Computed values

formula & symmetry & system & method & average lateral strain [%] \\
\hline
Pt₅Se₆Te₄ & P3m1, trigonal & under uniaxial strain of +1.5% in the [112̄0] direction & r²SCAN+D3(BJ) & -0.602 \\